First-principles data

[optB88-vdW] GaCuPdIr in F-43m, no. 216, (110) face, 10.6 Å thick film: WF = 5.21 eV
[PBEsol] Ga5Co2Ba in Immm, no. 71, (100) face, 8.1 Å thick film: WF = 3.81 eV
[r2SCAN] Mo4W2TaTi2 in C2/m, no. 12, (001) face, 20.1 Å thick film: WF = 4.58 eV
[r2SCAN+rVV10+SOC] Ca2Pd2Bi in P4/mbm, (100) surface, 11.6 Å film: WF = 2.92 eV
[r2SCAN] Au2InSb in P-6m2, no. 187, (11-20) face, 4.3 Å thick film: WF = 4.44 eV
[r2SCAN] MoTiV2O8 in Cmm2, no. 35, (010) face, 9.9 Å thick film: WF = 5.04 eV
[HSE06] Zr3Hf2YN6 in C2/m, no. 12, (100) face, 20.6 Å thick film: WF = 2.09 eV
[HSE06] AuNb2, slab cut parallel to the (100) plane, thickness ≈ 8 Å, Zr substituted for the outermost Nb: WF = 3.54 eV
[r2SCAN] Ga6NiLa2 in Fm-3m, no. 225, (111) face, 15.3 Å thick film: WF = 3.90 eV
[r2SCAN+D3(BJ)-ATM] SrAu2AgGe in Imm2, (100) surface, 8.8 Å film: WF = 3.71 eV
[BLYP] Mo2Nb in I4/mmm, no. 139, (110) face, 6.7 Å thick film: WF = 3.84 eV
[BEEF-vdW] ordered Hf0.5Zr0.5B2 in P6/mmm, no. 191, (11-20) face, 7.9 Å thick film: WF = 4.39 eV
[PBEsol] Al3RuSc2 in P6_3/mmc, no. 194, (10-10) face, 9.1 Å thick film: WF = 3.62 eV
[vdW-DF2] RhTi7 in Immm, no. 71, (100) face, 6.1 Å thick film: WF = 3.04 eV
[PBEsol] Co3Cu2Al2 in R3m, (11-20) surface, 6.5 Å film: WF = 4.41 eV
[PBEsol] SnCuBaSb in Cmcm, no. 63, (100) face, 11.8 Å thick film: WF = 3.38 eV
[PBEsol] Al2LaC2 in P-3m1, no. 164, (10-11) face, 11.0 Å thick film: WF = 2.50 eV
[r2SCAN+D4] Ag2In in Pnma, (100) surface, 11.9 Å film: WF = 4.30 eV
[rVV10] Sn3VSSe7 in Pm, no. 6, two-dimensional structure, 1L nanosheet: WF = 5.67 eV
[HSE06] InHf6N in R-3, no. 148, (11-20) face, 4.2 Å thick film: WF = 3.60 eV
[r2SCAN] SbSeO, substitutional Pb impurity at the Sb site (Pb_Sb) in a sheet, site fraction 1/10 (remark: doubtful): WF = 4.85 eV
[HSE03] RhHf3S6 in R-3, no. 148, (11-20) face, 12.1 Å thick film: WF = 4.97 eV
[BEEF-vdW] Al3Rh2Nb, slab cut parallel to the (110) plane, roughly 8 angstroms thick, using the ordered phase's crystallographic axes, outermost aluminum atoms replaced by silver: WF = 4.83 eV
[BLYP] Ti2Nb3N5 in C2/m, (010) surface, 8.6 Å film: WF = 2.46 eV
[HSE06] TiMo in Pmmn, (010) surface, 14.1 Å film: WF = 3.35 eV
[r2SCAN+rVV10] InRu4Sc5 in P4/mmm, no. 123, (101) face, 6.3 Å thick film: WF = 3.65 eV
[r2SCAN] Zn2YBaGe2 in P-3m1, no. 164, (11-20) face, 8.5 Å thick film: WF = 3.29 eV
[HSE06] AlCa2Si, slab cut parallel to the (010) plane, thickness ≈ 11 Å, indices referred to the ordered cell: WF = 3.36 eV
[HSE12s] TiNi martensite, (001) face, 9.3 Å thick film: WF = 4.07 eV
[HSE12] TaCo4Al3 in I4/mmm, (100) surface, 10.2 Å film (remark: doubtful): WF = 4.46 eV
[r2SCAN] AlCr4, slab cut parallel to the (110) plane, around 9 Å thick, {310} surface in the parent cubic setting, substitutional Mo on the outermost Cr sites: WF = 3.60 eV
[optPBE-vdW] Cu2PdSc4Mg in R-3m, no. 166, (11-20) face, 11.7 Å thick film: WF = 3.75 eV